formula  symmetry  system  functional  remark  electron affinity [eV]
ordered In0.5Al0.5Cl3  #5  two-dimensional crystal, 1 layer thick  r²SCAN+rVV10  -  3.68
ordered MoSe1.75S0.25  #160  two-dimensional crystal, thickness of 2 layers  mBEEF  doubtful  4.03
MgZn5O6(100) slab  #12  19.1 Å slab  r²SCAN+D4  -  3.47
BaPd4Ge4  I4/m  (001) surface, 4.8 Å film  HSE06 hybrid DFT  doubtful  4.44
SrZrO3  C2/c  (010) surface, 10.0 Å film  GGA-PBEsol  -  1.65
LaPtI  -  Te substituting for I in a sheet, 1 in 8  MGGAC  doubtful  4.91
Cs2RbMnO4(100) slab  #44  15.7 Å slab  r2SCAN meta-GGA  -  1.50
SrZnO2(10-10) slab  #152  16.3 Å slab  r2SCAN meta-GGA  -  1.93
Cu2SiSe3  Cmc21  (100) surface, 17.2 Å film  vdW-DF3-opt1  -  4.12
AcOBr(100) slab  #129  10.7 Å slab  r2SCAN meta-GGA  -  1.26
BaCaSn(010) slab  #62  7.9 Å slab  GGA-PBEsol  -  3.01
YAgSe2(001) slab  #113  12.8 Å slab  HSEsol  -  3.48
TiVO4(110) slab  #26  10.4 Å slab  GGA-PBEsol  -  5.17
Ga3AlN2As2  Cm  (010) surface, 7.1 Å film  DFT-LDA  -  4.34
ordered MgSe0.8Te0.2(100) slab  #119  6.4 Å slab  r2SCAN meta-GGA  -  2.99
ordered AlP0.6Sb0.4(100) slab  #44  6.1 Å slab  GGA-PBEsol  -  5.18
Cu2MnSiS4(100) slab  #121  7.9 Å slab  r2SCAN meta-GGA  -  5.51
VPt3S4Se4  Pm  sheet, 2 layers  r2SCAN meta-GGA  doubtful  5.27
ordered Al0.5Ga0.5N(11-20) slab  #156  4.7 Å slab  rSCAN  -  3.76
Ca2MnI6  -  S incorporated on the I sublattice (S_I) in a sheet, sublattice concentration 1/24  HSEsol  -  5.71
Tl2S2Te(110) slab  #36  11.9 Å slab  GGA-PBEsol  -  3.87
NaFeO6I(11-20) slab  #149  10.0 Å slab  r2SCAN meta-GGA  -  6.41
BaZnP  -  (010)-oriented film, around 12 Å in thickness, indices relative to the ordered structure's axes, outermost Zn exchanged for Cu  GGA-PBEsol  -  2.38
RbAgH2Br4(010) slab  #23  12.1 Å slab  r²SCAN+D3(BJ)-ATM  -  2.49